Relaxed structures from a DFT study of these cases:
- a Si vacancy with added H near the interface of amorphous SiO2 on amorphous InGaZnO4
- a Si vacancy near the interface of amorphous SiO2 on amorphous InGaZnO4

They can include metastable forms and reference structures, such as a clean host or a free molecule. Learned potentials proposed many of the starting structures, and made any amorphous part.

A periodic cell (Ga20HIn20O150Si34Zn20, charge -1), relaxed in r2SCAN:
245
Lattice="11 0 0 0 11 0 0 0 26.3236" pbc="T T T"
O 4.805 10.3 0
Si 9.331 10.076 0.083
O 7.64 9.957 0.16
O 9.77 0.544 0.443
O 6.75 1.884 0.405
O 1.569 7.474 0.518
Zn 8.863 2.149 0.647
O 4.673 3.734 0.551
Zn 0.457 5.776 0.621
Ga 6.309 0.149 0.739
O 2.198 2.515 0.737
O 2.17 10.453 0.817
In 5.417 5.782 0.917
O 9.547 6.021 0.987
O 6.644 7.464 1.138
O 10.018 9.013 1.13
In 8.634 7.574 1.889
Ga 0.948 8.688 1.929
Zn 3 3.881 2.015
In 1.933 1.001 2.216
O 9.038 3.236 2.216
O 1.066 4.725 2.218
O 6.081 10.748 2.493
O 4.323 5.382 2.675
O 2.751 8.434 2.845
Zn 4.661 9.345 2.764
Ga 10.694 3.6 2.89
O 10.978 7.453 3.083
O 0.768 10.22 3.132
O 6.007 2.812 3.163
O 0.431 1.978 3.293
O 3.546 10.91 3.345
O 3.136 2.519 3.462
Zn 7.871 2.475 3.526
O 8.178 8.528 3.669
Ga 5.57 4.481 3.798
Zn 3.688 6.965 3.775
O 7.03 5.596 3.926
Zn 7.433 10.269 3.885
In 5.067 1.179 4.041
Zn 0.801 5.892 3.972
Ga 2.271 9.832 4.17
O 8.575 0.803 4.252
O 5.168 8.177 4.304
O 10.377 4.499 4.527
In 10.662 0.602 4.676
In 9.973 8.167 4.788
Zn 6.861 7.371 4.91
O 2.451 6.102 4.954
Ga 2.6 2.193 5.212
O 6.184 10.843 5.292
O 1.774 0.543 5.398
In 8.401 4.899 5.413
O 4.787 4.544 5.46
O 7.31 3.099 5.568
O 2.681 8.988 5.713
O 8.617 6.925 5.836
O 10.58 9.826 5.765
O 4.299 1.864 5.938
Zn 5.073 9.277 6.031
O 0.223 6.977 6.07
O 10.127 1.84 6.329
O 1.895 3.55 6.285
Ga 3.197 4.969 6.327
In 7.944 1.206 6.4
Zn 10.901 3.63 6.373
Ga 1.918 7.511 6.536
Ga 5.647 3.473 6.769
O 6.25 7.916 7.015
O 9.476 4.741 7.291
In 2.047 10.464 7.273
O 3.077 6.4 7.462
Ga 10.027 6.598 7.484
O 8.187 10.471 7.504
O 6.176 1.804 7.646
O 6.637 4.879 7.635
O 4.271 10.119 7.609
Ga 4.553 0.936 7.726
Zn 10.062 9.799 7.656
O 4.026 3.897 7.917
Ga 7.54 8.813 7.987
O 2.776 1.257 8.19
O 1.575 8.594 8.161
O 9.249 8.088 8.258
Zn 10.389 1.628 8.369
Zn 5.664 6.588 8.419
O 8.521 2.167 8.497
Ga 2.418 3.021 8.463
O 0.355 10.972 8.46
Ga 7.967 3.983 8.623
O 0.57 3.232 8.734
O 0.407 6.115 8.714
In 2.284 6.963 9.425
Ga 6.884 1.397 9.497
Ga 10.767 4.67 9.629
O 4.34 7.653 9.557
O 5.069 0.694 9.703
O 6.879 9.08 9.697
In 4.799 9.61 9.845
O 6.657 3.268 9.913
O 8.935 4.916 9.906
Zn 4.866 4.062 9.956
Zn 0.899 9.673 10.002
O 3.128 3.033 10.253
O 6.247 6.082 10.415
O 3.49 5.561 10.599
O 2.847 10.145 10.778
O 10.264 10.35 10.821
O 7.673 0.627 11.005
In 3.143 1.151 11.05
O 1.328 8.026 11.063
In 8.385 9.45 11.125
Ga 7.922 5.899 11.19
O 0.516 5.008 11.274
O 9.692 2.569 11.376
Ga 4.771 6.752 11.364
Zn 2.32 4.292 11.497
O 8.986 7.354 11.451
Ga 10.504 0.943 11.763
O 1.22 1.631 11.93
In 7.657 2.715 11.861
O 5.59 2.457 12.137
O 4.758 8.525 12.134
In 10.995 6.973 12.301
Zn 10.532 3.87 12.558
O 7.568 4.721 12.582
In 2.62 8.95 12.71
O 3.543 1.22 13.142
O 4.598 5.782 13.103
O 7.478 9.286 13.075
O 9.805 0.093 13.322
O 2.175 6.904 13.336
O 2.438 4.219 13.416
Si 5.087 1.682 13.467
O 5.879 0.24 13.632
Zn 7.83 0.234 13.594
O 10.286 5.498 13.598
O 10.249 8.453 13.614
Ga 5.623 9.328 13.699
O 1.251 10.196 13.693
Si 3.104 5.668 13.848
In 1.835 2.145 13.981
O 8.145 2.139 13.977
O 10.789 2.668 14.071
In 6.119 4.502 14.148
Si 10.717 9.926 14.06
Zn 8.338 8.022 14.315
O 3.872 9.435 14.479
O 5.19 2.729 14.663
Si 9.405 2.59 14.924
O 6.356 8.098 15.051
Si 9.805 5.498 15.16
O 3.377 5.686 15.436
O 9.064 4.072 15.453
O 8.816 6.686 15.49
O 10.215 10.058 15.621
O 6.399 5.369 15.894
H 7.207 5.91 15.876
O 2.055 2.288 15.971
Si 3.835 9.892 16.045
O 0.157 5.507 16.072
O 9.656 1.594 16.174
O 5.203 10.73 16.285
O 2.549 10.761 16.447
O 7.792 10.837 16.431
O 6.436 8.159 16.517
Si 9.402 0.057 16.593
O 4.407 3.845 17.047
Si 3.624 5.227 16.961
O 3.894 8.62 17.033
Si 2.362 1.239 17.124
Si 6.413 0.282 17.186
O 6.251 1.885 17.305
Si 5.168 7.745 17.523
Si 0.607 5.451 17.599
O 2.175 5.059 17.695
O 4.535 6.295 17.765
Si 4.931 2.618 17.906
O 3.704 1.559 17.995
O 9.884 10.8 18.109
O 1.154 1.165 18.198
O 0.451 6.932 18.264
O 10.662 4.443 18.468
O 6.399 10.732 18.713
Si 10.843 0.748 19.012
O 5.836 8.205 18.954
O 9.949 2.049 19.381
O 5.35 3.11 19.4
O 2.541 7.991 19.562
Si 1.072 7.314 19.688
Si 5.845 9.633 19.748
Si 10.344 3.556 19.776
O 4.293 9.88 20.169
O 3.127 4.041 20.448
O 0.279 10.992 20.365
O 0.116 8.366 20.462
O 1.238 5.978 20.58
O 0.669 3.44 20.696
Si 4.71 3.857 20.656
O 9.16 4.179 20.725
O 5.298 5.357 20.842
Si 3.304 8.762 20.767
Si 1.752 4.546 21.096
O 6.649 9.718 21.153
Si 0.595 9.699 21.259
O 2.171 9.538 21.624
O 4.085 7.649 21.668
O 4.976 3.012 22.012
Si 5.033 6.398 22.045
Si 8.843 3.962 22.296
O 6.498 6.937 22.423
O 7.561 3.012 22.515
O 1.91 4.7 22.694
O 10.832 9.818 22.661
Si 6.734 10.32 22.68
O 6.077 0.802 22.782
O 8.93 8.006 22.838
Si 6.124 2.398 22.962
O 10.17 3.408 23.031
O 8.323 10.562 22.962
O 8.539 5.385 23.083
Si 7.864 6.875 23.238
O 4.368 5.569 23.3
Si 9.438 9.473 23.355
O 6.108 9.339 23.782
Si 2.923 5.065 23.883
O 5.799 2.821 24.499
Si 10.595 3.424 24.602
O 2.367 6.362 24.698
O 0.774 2.345 24.834
O 2.991 3.712 24.79
O 7.591 6.944 24.844
O 9.694 9.478 24.942
O 3.03 0.936 25.121
O 2.85 9.09 25.077
O 10.932 4.918 25.188
Si 2.284 2.379 25.443
O 9.169 3.149 25.361
In 8.724 5.257 25.62
In 6.182 8.466 25.62
Si 2.764 7.574 25.702
Si 3.193 10.484 25.888
Si 5.971 3.189 26.069
O 4.318 7.266 26.169
O 6.888 4.542 26.262

A periodic cell (Ga20HIn20O150Si34Zn20, charge -1), relaxed in r2SCAN:
245
Lattice="11 0 0 0 11 0 0 0 26.3236" pbc="T T T"
Si 9.345 10.063 0.099
O 7.653 9.961 0.157
O 9.799 0.533 0.43
O 6.763 1.881 0.401
O 1.563 7.476 0.511
Zn 8.871 2.128 0.614
O 4.686 3.738 0.567
Zn 0.477 5.763 0.599
Ga 6.309 0.146 0.725
O 2.2 2.527 0.72
O 2.205 10.477 0.805
In 5.419 5.784 0.928
O 9.571 5.998 0.987
O 6.691 7.433 1.097
O 10.013 9.005 1.159
In 8.658 7.535 1.913
Ga 0.909 8.659 1.946
Zn 2.976 3.882 2.017
In 1.915 1.006 2.192
O 9.006 3.217 2.18
O 1.044 4.716 2.21
O 6.043 10.742 2.471
O 4.285 5.387 2.662
Zn 4.613 9.351 2.745
O 2.696 8.431 2.84
Ga 10.655 3.594 2.86
O 5.966 2.807 3.134
O 10.917 7.44 3.095
O 0.731 10.214 3.121
O 0.404 1.974 3.267
O 3.518 10.903 3.348
O 3.113 2.492 3.435
Zn 7.831 2.473 3.494
O 8.138 8.509 3.665
Ga 5.524 4.468 3.786
Zn 3.647 6.963 3.761
Zn 7.397 10.255 3.845
O 6.977 5.593 3.908
In 5.03 1.185 4.035
Zn 0.739 5.868 3.972
O 8.534 0.793 4.21
Ga 2.235 9.841 4.164
O 5.121 8.184 4.274
O 10.288 4.502 4.475
In 10.617 0.581 4.631
In 9.921 8.152 4.812
O 2.392 6.121 4.936
Zn 6.814 7.371 4.891
Ga 2.53 2.168 5.181
O 6.166 10.842 5.269
O 1.714 0.51 5.389
O 4.723 4.528 5.432
In 8.324 4.874 5.408
O 7.244 3.066 5.54
O 2.631 8.993 5.704
O 8.565 6.898 5.834
O 10.43 9.846 5.782
O 4.225 1.835 5.929
Zn 5.037 9.303 6.006
O 1.759 3.565 6.1
O 0.186 6.971 6.075
O 10.097 1.797 6.295
Zn 10.816 3.606 6.301
Ga 3.093 4.902 6.28
In 7.901 1.166 6.36
Ga 1.906 7.488 6.491
Ga 5.532 3.42 6.753
O 6.18 7.903 6.956
O 9.432 4.716 7.258
In 1.96 10.448 7.28
O 3.131 6.393 7.394
Ga 9.969 6.569 7.469
O 6.097 1.759 7.613
O 6.514 4.819 7.635
O 4.206 10.097 7.603
O 8.009 10.474 7.625
Zn 9.915 9.817 7.675
Ga 4.465 0.914 7.766
O 3.863 3.866 7.814
Ga 7.443 8.729 8.036
Zn 5.306 6.467 8.094
O 1.542 8.558 8.133
O 2.688 1.243 8.207
O 9.181 8.062 8.245
Zn 10.376 1.635 8.345
O 8.497 2.163 8.381
O 0.259 10.921 8.493
Ga 2.411 3.007 8.6
Ga 7.87 3.946 8.637
O 0.359 6.083 8.7
O 0.556 3.212 8.789
Ga 6.917 1.298 9.341
In 2.215 6.952 9.375
O 4.333 7.547 9.458
Ga 10.695 4.659 9.623
O 5.008 0.646 9.719
O 8.862 4.96 9.835
O 6.81 8.915 9.767
In 4.74 9.538 9.805
O 6.71 3.092 9.943
Zn 0.811 9.651 10.036
O 3.135 3.007 10.35
Zn 4.99 3.955 10.396
O 3.231 5.588 10.625
O 6.113 5.771 10.582
O 7.631 0.508 10.816
O 2.789 10.105 10.773
O 10.225 10.252 10.973
In 3.138 1.091 11.124
O 1.265 7.975 11.056
Ga 7.851 5.803 11.233
In 8.27 9.511 11.181
O 0.313 4.91 11.342
Ga 4.645 6.652 11.268
O 9.574 2.355 11.48
Zn 2.164 4.26 11.533
O 8.885 7.304 11.626
O 4.605 8.436 11.948
Ga 10.493 0.83 11.955
O 1.236 1.461 12.028
In 7.517 2.399 11.96
O 5.412 3.303 12.194
In 0.026 6.87 12.343
Zn 10.079 3.868 12.586
O 7.92 4.49 12.57
In 2.584 8.865 12.655
O 6.166 1.082 13.147
O 4.38 5.854 13.084
O 3.641 1.532 13.181
O 7.338 9.477 13.234
Si 5.093 2.263 13.427
O 6.628 6.974 13.411
O 2.294 4.259 13.468
O 2.014 6.919 13.452
Ga 5.712 8.554 13.475
O 9.806 10.943 13.508
Zn 8.389 7.664 13.714
O 10.222 8.274 13.749
O 10.288 5.459 13.751
O 1.264 9.977 13.763
In 6.223 4.93 13.918
Si 2.978 5.679 13.9
In 1.819 2.214 14.003
O 10.796 2.651 14.025
Zn 7.683 0.219 14.051
Si 10.728 9.758 14.177
O 8.255 2.052 14.302
O 4.249 9.206 14.458
O 5.269 3.221 14.699
Si 9.59 2.457 15.088
Si 9.825 5.355 15.282
O 8.477 6.345 15.405
O 3.371 5.711 15.48
O 7.281 5.534 15.726
O 9.394 3.904 15.793
O 10.369 9.85 15.779
Si 4.175 9.93 15.929
O 2.076 2.352 16.006
O 5.552 10.794 16.065
O 2.895 10.891 16.106
O 0.018 5.891 16.214
O 10.048 1.427 16.253
H 6.653 6.791 16.291
O 6.274 7.692 16.543
O 8.002 10.885 16.522
Si 9.632 10.938 16.703
Si 2.531 1.21 17.012
Si 3.552 5.263 17.021
Si 6.579 0.347 17.185
O 4.523 3.994 17.161
O 4.121 8.918 17.185
O 6.383 1.95 17.319
O 2.081 5.01 17.665
Si 0.579 5.613 17.687
Si 5.153 7.771 17.691
O 3.857 1.585 17.892
Si 5.047 2.679 17.91
O 4.305 6.413 17.877
O 1.401 0.869 18.127
O 10.045 10.708 18.244
O 0.595 7.084 18.366
O 10.605 4.63 18.535
O 6.415 10.717 18.669
Si 0.075 0.707 19.012
O 5.812 8.215 19.134
O 10.238 2.081 19.221
O 5.437 3.105 19.434
Si 10.403 3.587 19.749
O 2.653 8.179 19.654
Si 1.218 7.444 19.79
Si 5.906 9.695 19.813
O 4.401 10.021 20.34
O 3.172 4.011 20.401
O 0.468 0.09 20.451
O 1.436 6.077 20.612
O 0.241 8.451 20.591
O 0.703 3.566 20.698
Si 4.752 3.864 20.667
O 9.142 4.038 20.685
O 5.291 5.383 20.857
Si 3.411 8.883 20.903
Si 1.847 4.601 21.09
O 6.798 9.806 21.159
Si 0.713 9.797 21.375
O 4.156 7.707 21.749
O 2.275 9.622 21.79
O 4.995 3.029 22.029
Si 5.092 6.431 22.071
Si 8.869 3.945 22.276
O 6.579 6.953 22.378
O 7.569 3.041 22.56
O 2.02 4.709 22.684
O 10.882 9.926 22.733
Si 6.799 10.354 22.71
O 6.107 0.819 22.811
O 8.994 8.054 22.817
Si 6.136 2.414 22.99
O 10.198 3.395 23.009
O 8.627 5.414 22.984
O 8.373 10.611 23.051
Si 7.947 6.891 23.194
O 4.452 5.604 23.343
Si 9.489 9.504 23.393
O 6.155 9.332 23.764
Si 2.996 5.084 23.899
O 5.79 2.83 24.518
Si 10.618 3.43 24.581
O 2.405 6.371 24.701
O 0.805 2.362 24.806
O 3.033 3.727 24.797
O 7.653 6.931 24.797
O 9.727 9.43 24.978
O 3.054 0.95 25.1
O 2.854 9.098 25.072
O 10.945 4.929 25.159
O 9.192 3.151 25.342
Si 2.31 2.392 25.43
In 8.736 5.253 25.623
In 6.223 8.453 25.604
Si 2.775 7.59 25.712
Si 3.213 10.498 25.869
Si 5.98 3.194 26.085
O 4.328 7.29 26.194
O 6.898 4.547 26.261
O 4.828 10.302 26.278

A periodic cell (Ga20HIn20O150Si34Zn20, net moment 1 μB), relaxed in r2SCAN:
245
Lattice="11 0 0 0 11 0 0 0 26.3236" pbc="T T T"
O 4.794 10.322 0.011
Si 9.332 10.101 0.065
O 7.641 9.989 0.16
O 9.784 0.571 0.398
O 6.748 1.913 0.448
O 1.567 7.514 0.515
Zn 8.865 2.161 0.629
O 4.659 3.766 0.575
Zn 0.471 5.816 0.564
Ga 6.302 0.172 0.738
O 2.183 2.554 0.726
O 2.155 10.476 0.83
In 5.415 5.817 0.909
O 9.566 6.064 0.968
O 6.658 7.486 1.125
O 10.024 9.06 1.132
In 8.647 7.602 1.886
Ga 0.926 8.753 1.905
Zn 3.012 3.918 1.991
In 1.929 1.056 2.201
O 9.042 3.305 2.157
O 1.081 4.788 2.186
O 6.057 10.8 2.498
O 4.307 5.453 2.671
Zn 4.634 9.411 2.742
Ga 10.69 3.675 2.837
O 2.721 8.497 2.843
O 10.948 7.539 3.092
O 5.978 2.887 3.158
O 0.729 10.274 3.161
O 0.433 2.057 3.267
O 3.14 2.551 3.436
O 3.533 10.967 3.366
Zn 7.848 2.592 3.462
O 8.149 8.583 3.642
Ga 5.561 4.558 3.79
Zn 3.676 7.028 3.755
Zn 7.461 10.352 3.833
O 7.014 5.686 3.902
Zn 0.806 5.97 3.887
In 5.055 1.251 4.053
O 8.544 0.927 4.18
Ga 2.257 9.886 4.157
O 5.133 8.266 4.307
O 10.337 4.627 4.443
In 10.626 0.672 4.619
In 9.943 8.262 4.792
Zn 6.852 7.465 4.865
O 2.402 6.218 4.953
Ga 2.54 2.231 5.171
O 6.25 10.937 5.297
O 1.697 0.589 5.422
O 4.768 4.621 5.443
In 8.386 4.985 5.386
O 7.295 3.203 5.546
O 2.609 9.09 5.73
O 8.598 6.998 5.849
O 10.092 10.02 5.783
O 4.211 1.858 5.949
Zn 5.103 9.398 5.996
O 1.804 3.644 6.099
O 0.198 7.163 6.121
O 10.124 1.952 6.24
Zn 10.867 3.752 6.232
In 7.944 1.273 6.329
Ga 3.127 4.988 6.269
Ga 1.936 7.575 6.51
Ga 5.614 3.551 6.767
O 6.227 8.024 6.986
O 9.489 4.828 7.27
In 2.071 10.57 7.3
O 3.146 6.478 7.412
Ga 9.972 6.709 7.475
O 6.171 1.909 7.584
O 4.253 10.185 7.581
O 6.574 4.935 7.687
Zn 9.914 9.992 7.725
Ga 4.584 0.998 7.767
O 3.927 3.983 7.791
O 7.905 10.711 7.884
Zn 5.347 6.544 8.066
Ga 7.455 8.857 8.085
Zn 10.511 1.804 8.241
O 1.63 8.684 8.212
O 9.202 8.23 8.255
O 0.336 0.07 8.408
O 2.826 1.326 8.399
O 8.617 2.244 8.372
Ga 2.537 3.135 8.628
Ga 7.95 4.007 8.618
O 0.349 6.24 8.739
O 0.691 3.338 8.812
Ga 7.121 1.196 9.275
In 2.254 7.026 9.4
O 4.426 7.564 9.494
Ga 10.756 4.756 9.618
O 5.21 0.638 9.664
O 6.862 8.918 9.834
In 4.801 9.569 9.796
O 6.846 3.08 9.915
O 8.91 5.019 9.868
Zn 0.922 9.659 9.95
O 3.334 3.134 10.388
Zn 5.19 3.851 10.522
O 3.177 5.752 10.738
O 2.876 10.134 10.733
O 6.11 5.701 10.773
O 10.29 10.279 10.775
O 7.766 0.536 10.919
In 3.139 1.141 10.94
O 1.341 8.068 11.13
In 8.392 9.462 11.17
O 9.772 2.526 11.34
O 0.428 4.996 11.321
Ga 7.908 5.809 11.269
Ga 4.662 6.705 11.31
Zn 2.261 4.293 11.573
Ga 10.531 0.881 11.686
O 8.862 7.322 11.739
In 7.763 2.484 11.817
O 1.246 1.573 11.866
O 4.701 8.504 12.02
O 5.671 2.704 12.222
In 0.15 6.906 12.38
Zn 10.39 3.896 12.597
O 7.827 4.511 12.604
In 2.617 8.942 12.716
O 3.595 1.354 13.043
O 4.439 5.584 13.085
O 7.512 9.323 13.212
O 9.853 0.062 13.282
O 5.904 0.297 13.459
Si 5.117 1.742 13.456
O 2.269 4.167 13.51
O 2.154 6.884 13.476
Ga 5.635 9.339 13.458
O 10.439 8.468 13.625
O 10.214 5.55 13.66
O 1.356 10.302 13.712
In 6.107 4.463 13.828
Zn 8.565 7.749 13.838
Zn 7.867 0.145 13.93
In 1.761 2.001 13.928
Si 3.016 5.571 13.944
O 6.669 6.671 13.926
O 8.159 2.047 14.017
O 10.758 2.727 14.124
Si 10.817 9.971 14.056
O 5.776 7.499 14.429
O 4.005 9.395 14.447
O 5.319 2.761 14.695
Si 9.369 2.615 14.961
Si 9.691 5.523 15.207
O 8.889 4.102 15.427
O 3.393 5.58 15.524
O 8.752 6.784 15.486
O 10.372 10.16 15.621
O 2.183 1.859 15.875
O 0.028 5.451 16.116
Si 4.109 9.703 16.055
O 9.664 1.661 16.241
O 5.371 10.723 16.156
O 7.89 10.822 16.334
Si 9.499 0.093 16.596
H 7.351 6.787 16.579
O 2.794 10.39 16.675
O 4.562 8.412 16.884
O 6.503 6.508 16.984
Si 2.481 0.94 17.132
O 4.487 3.793 17.094
Si 3.513 5.07 17.061
Si 6.514 0.224 17.165
O 6.33 1.812 17.384
O 2.032 4.74 17.643
Si 0.537 5.369 17.622
Si 5.34 7.29 17.76
O 3.782 1.442 17.985
Si 4.975 2.53 17.953
O 4.195 6.173 18.031
O 9.888 10.777 18.119
O 1.238 0.947 18.172
O 0.569 6.885 18.209
O 10.522 4.484 18.523
O 6.504 10.492 18.603
Si 10.903 0.682 19.018
O 5.903 8 19.134
O 10.05 2.017 19.337
O 5.362 3.018 19.452
O 2.583 8.066 19.482
Si 1.158 7.312 19.637
Si 10.31 3.53 19.803
Si 5.918 9.513 19.752
O 4.373 9.857 20.124
O 0.173 8.326 20.427
O 0.274 10.954 20.398
O 3.122 3.934 20.456
O 1.381 5.984 20.516
O 0.64 3.488 20.709
Si 4.704 3.79 20.691
O 9.085 4.073 20.735
Si 3.348 8.77 20.726
O 5.277 5.299 20.846
Si 1.778 4.54 21.088
O 6.712 9.718 21.145
Si 0.631 9.649 21.261
O 4.089 7.625 21.617
O 2.218 9.537 21.595
Si 5.033 6.378 22.023
O 4.959 2.975 22.061
Si 8.814 3.929 22.322
O 6.503 6.92 22.378
O 7.539 2.99 22.588
O 1.919 4.73 22.682
O 10.875 9.732 22.668
Si 6.777 10.309 22.677
O 6.09 0.773 22.809
O 8.927 7.988 22.829
Si 6.106 2.365 23.014
O 10.165 3.399 23.026
O 8.368 10.557 22.951
O 8.53 5.373 23.069
Si 7.853 6.861 23.221
O 4.372 5.586 23.301
Si 9.459 9.442 23.35
O 6.15 9.311 23.764
Si 2.924 5.09 23.881
O 5.761 2.784 24.546
Si 10.591 3.439 24.594
O 2.368 6.385 24.702
O 0.769 2.361 24.825
O 2.988 3.735 24.785
O 7.57 6.931 24.825
O 9.69 9.459 24.942
O 3.022 0.958 25.131
O 2.841 9.121 25.078
O 10.928 4.938 25.166
Si 2.277 2.404 25.434
O 9.162 3.175 25.354
In 8.715 5.271 25.627
In 6.196 8.478 25.614
Si 2.763 7.605 25.7
Si 3.183 10.508 25.895
Si 5.955 3.204 26.098
O 4.317 7.301 26.169
O 6.872 4.559 26.261

A periodic cell (Ga20HIn20O150Si34Zn20, net moment 1 μB), relaxed in r2SCAN:
245
Lattice="11 0 0 0 11 0 0 0 26.3236" pbc="T T T"
O 4.795 10.316 0.005
Si 9.333 10.092 0.084
O 7.641 9.977 0.167
O 9.779 0.564 0.418
O 6.747 1.904 0.439
O 1.562 7.501 0.516
Zn 8.863 2.161 0.628
O 4.659 3.756 0.576
Zn 0.456 5.804 0.587
Ga 6.303 0.162 0.734
O 2.185 2.538 0.731
O 2.157 10.468 0.818
In 5.412 5.809 0.913
O 9.549 6.048 0.98
O 6.65 7.483 1.133
O 10.018 9.049 1.153
In 8.636 7.596 1.888
Ga 0.93 8.73 1.91
Zn 3.005 3.906 1.992
In 1.919 1.031 2.202
O 9.044 3.26 2.195
O 1.064 4.757 2.2
O 6.061 10.78 2.494
O 4.316 5.426 2.674
Zn 4.635 9.385 2.74
O 2.734 8.474 2.84
Ga 10.693 3.635 2.871
O 10.965 7.496 3.086
O 0.747 10.259 3.137
O 6.001 2.857 3.172
O 0.442 2.025 3.304
O 3.528 10.95 3.349
Zn 7.861 2.512 3.488
O 3.138 2.558 3.456
O 8.164 8.56 3.667
Ga 5.56 4.527 3.792
Zn 3.677 7.004 3.757
O 7.021 5.642 3.923
Zn 0.8 5.928 3.915
Zn 7.424 10.307 3.865
In 5.051 1.221 4.03
O 8.558 0.85 4.236
Ga 2.256 9.863 4.157
O 5.147 8.228 4.299
O 10.369 4.543 4.512
In 10.645 0.638 4.658
In 9.959 8.203 4.787
O 2.423 6.15 4.935
Zn 6.849 7.42 4.89
Ga 2.57 2.227 5.19
O 6.191 10.9 5.292
O 1.745 0.583 5.403
In 8.402 4.944 5.39
O 4.772 4.593 5.457
O 7.292 3.158 5.582
O 2.64 9.036 5.715
O 10.493 9.883 5.775
O 4.268 1.899 5.934
O 8.599 6.966 5.85
Zn 5.068 9.335 6.004
O 0.193 7.029 6.093
O 10.108 1.886 6.312
O 1.875 3.58 6.284
Zn 10.877 3.679 6.346
Ga 3.165 5 6.29
In 7.926 1.243 6.371
Ga 1.896 7.547 6.511
Ga 5.643 3.52 6.75
O 6.236 7.979 6.999
O 9.45 4.788 7.298
In 2.01 10.513 7.265
O 3.034 6.419 7.436
Ga 9.986 6.65 7.489
O 6.155 1.848 7.629
O 4.25 10.168 7.584
O 8.124 10.561 7.594
Ga 4.525 0.99 7.702
O 6.598 4.928 7.663
Zn 10.009 9.866 7.666
O 4.016 3.928 7.913
Ga 7.509 8.862 7.995
O 2.755 1.292 8.223
O 1.565 8.642 8.175
Zn 10.38 1.689 8.338
Zn 5.627 6.604 8.34
O 9.215 8.144 8.287
O 0.324 0.019 8.463
O 8.517 2.241 8.478
Ga 2.405 3.069 8.462
Ga 7.961 4.046 8.625
O 0.564 3.284 8.751
O 0.348 6.181 8.754
Ga 6.887 1.438 9.423
In 2.253 6.984 9.384
O 4.339 7.65 9.475
O 5.062 0.722 9.699
Ga 10.754 4.709 9.651
O 6.843 9.075 9.72
In 4.751 9.629 9.757
O 6.658 3.287 9.924
Zn 4.869 4.097 9.881
O 8.92 4.986 9.93
Zn 0.898 9.675 9.975
O 3.138 3.064 10.259
O 6.218 6.061 10.444
O 3.413 5.589 10.538
O 2.817 10.157 10.74
O 10.264 10.334 10.827
O 7.679 0.679 10.926
In 3.122 1.158 10.978
O 1.361 8.031 11.09
In 8.343 9.576 11.085
Ga 7.889 5.918 11.225
O 0.518 5.014 11.304
Ga 4.71 6.757 11.273
O 9.738 2.586 11.408
Zn 2.345 4.292 11.529
Ga 10.498 0.931 11.75
O 8.886 7.397 11.702
In 7.712 2.683 11.841
O 1.215 1.596 11.924
O 4.697 8.556 11.984
O 5.658 2.676 12.282
In 0.099 6.936 12.342
Zn 10.584 3.874 12.618
O 7.617 4.707 12.6
In 2.626 8.951 12.706
O 4.409 5.664 12.978
O 3.59 1.295 13.062
O 7.544 9.413 13.111
O 9.882 0.103 13.355
O 2.128 6.902 13.439
Ga 5.67 9.33 13.427
O 5.899 0.273 13.514
Si 5.111 1.713 13.487
O 2.303 4.173 13.466
O 10.214 5.53 13.611
O 10.436 8.479 13.635
O 1.377 10.28 13.741
Zn 8.527 7.812 13.766
Zn 7.872 0.224 13.872
In 5.969 4.439 13.855
Si 3.008 5.603 13.89
O 6.368 7.354 13.852
In 1.786 1.961 13.968
O 8.181 2.12 14.003
Si 10.83 9.971 14.09
O 10.81 2.742 14.178
O 4.095 9.267 14.472
O 5.24 2.722 14.746
O 5.964 6.503 14.775
Si 9.395 2.635 14.975
Si 9.66 5.553 15.152
O 8.643 6.768 15.342
O 8.93 4.116 15.451
O 3.433 5.571 15.46
O 10.398 10.144 15.659
O 2.189 1.764 15.906
O 10.978 5.597 16.098
Si 4.204 9.648 16.068
O 9.665 1.653 16.236
O 5.387 10.751 16.155
O 7.901 10.816 16.357
Si 9.505 0.088 16.611
H 7.393 6.753 16.637
O 2.872 10.3 16.701
O 4.773 8.385 16.866
Si 3.523 5.093 17.021
O 4.455 3.786 17.093
Si 6.527 0.23 17.179
Si 2.527 0.851 17.156
O 6.728 6.506 17.31
O 6.346 1.821 17.399
O 2.019 4.814 17.564
Si 0.525 5.451 17.588
Si 5.429 7.272 17.844
Si 4.978 2.531 17.95
O 3.813 1.412 17.995
O 4.229 6.183 17.989
O 9.889 10.787 18.139
O 1.293 0.832 18.207
O 0.591 6.949 18.215
O 10.536 4.543 18.499
O 6.492 10.481 18.612
Si 10.924 0.679 19.026
O 10.115 2.056 19.272
O 5.837 8.011 19.254
O 5.365 3.046 19.441
O 2.608 8.116 19.503
Si 1.184 7.355 19.646
Si 10.329 3.566 19.766
Si 5.91 9.546 19.8
O 4.378 9.921 20.198
O 3.122 3.938 20.442
O 0.189 8.354 20.444
O 0.233 10.987 20.442
O 1.418 6.018 20.512
O 0.642 3.532 20.694
Si 4.705 3.813 20.681
O 9.095 4.07 20.71
O 5.251 5.333 20.839
Si 3.352 8.815 20.764
Si 1.791 4.566 21.079
O 6.738 9.761 21.17
Si 0.624 9.678 21.287
O 2.211 9.581 21.619
O 4.071 7.657 21.661
Si 5.022 6.403 22.03
O 4.973 2.999 22.051
Si 8.826 3.94 22.299
O 6.497 6.936 22.377
O 7.551 3.002 22.573
O 1.93 4.737 22.675
O 10.873 9.74 22.697
Si 6.783 10.334 22.706
O 6.093 0.796 22.833
O 8.917 8.006 22.838
Si 6.116 2.39 23.009
O 10.17 3.412 23.022
O 8.537 5.386 23.04
O 8.371 10.578 23.004
Si 7.85 6.867 23.213
O 4.377 5.592 23.308
Si 9.458 9.45 23.377
O 6.144 9.326 23.778
Si 2.929 5.088 23.881
O 5.774 2.82 24.539
Si 10.588 3.442 24.592
O 2.366 6.378 24.704
O 0.766 2.364 24.83
O 2.985 3.732 24.786
O 7.563 6.92 24.819
O 9.699 9.442 24.967
O 3.022 0.954 25.124
O 2.844 9.111 25.074
O 10.921 4.94 25.173
Si 2.276 2.399 25.435
O 9.159 3.172 25.352
In 8.712 5.272 25.622
In 6.191 8.471 25.615
Si 2.76 7.597 25.701
Si 3.184 10.502 25.887
Si 5.96 3.203 26.1
O 4.314 7.293 26.174
O 6.881 4.553 26.288
